Ge3NbSi3Ta2 (001) [C2, #5], 6.7 Å film | PET-OMat-S (machine-learned potential) | E_surf: 1.74 J m-2
Ge2Bi2Se2Te3 [Cm] | DFT (PBEsol) | E_f: -0.15 eV/atom
In2GaAsSb2 [P3m1], (11-20) surface, 4.5 Å film | DFT-LDA | computed energy band gap: 1.19 eV
BrCl5Cs6 [Cmmm, #65] | MACE-MPA-0 (machine-learned potential) | bulk modulus: 15 GPa
LiMgSn (110) [F-43m, #216], 4.5 Å film | DFT (PBEsol) | WF: 3.42 eV
phenacite-type Ge3N4 | HSE06@PBE | computed energy band gap: 3.26 eV
AlGaNP (11-20) [P3m1, #156], 7.0 Å film | DFT (PBEsol) | ionization potential (IP): 5.36 eV
wurtzite SiGe [P63mc], (10-10) surface, 10.2 Å film, hydrogen-capped | DFT (PBE) | electron affinity: 3.59 eV
L12 LaTl3 [Pm-3m] | DFT (PBEsol) | DOS within ~0.2 eV of E_F: 0.488 states/eV per atom
theta-Al2Cu (101) [I4/mcm, #140], 5.7 Å film | DFT (PBE) | DOS within ~0.2 eV of E_F: 0.326 states/eV per atom
AlN4Sc2Y [P2/m, #10] | vdW-DF-cx | volume: 11.5 A^3/atom
Hf3O12Sr4Zr [P4/m, #83] | DFT (PBEsol) | mass per unit volume: 7.184 g/cc | average nearest-neighbor distance: 2.170 Å | lattice parameter a: 5.717 Å | unit cell dimension c: 8.270 Å | mean nearest-neighbour (NN) distance of hafnium for a coordination number of 6: 2.066 Å | mean nearest-neighbour (NN) distance of zirconium for a coordination number of 6: 2.083 Å
Y2Pd2Pb [P4/mbm], neutral Pd-on-Pb antisite, 30-atom cell, from the pure elements | r2SCAN meta-GGA | formation energy: 0.38 eV
Sn3Si5 [P-43m] | PET-MAD-S 1.6 (machine-learned potential) | volume: 25.3 A^3/atom
Ge2S3Sc2Se2 [P3m1, #156] | rVV10 | volume: 22.5 A^3/atom
VNb2TaO8 [Cmm2], neutral O vacancy (site 4 of 4), 24-atom cell, from the pure elements | WC (remark: doubtful: it includes the strain energy of another functional's geometry) | formation energy: 6.33 eV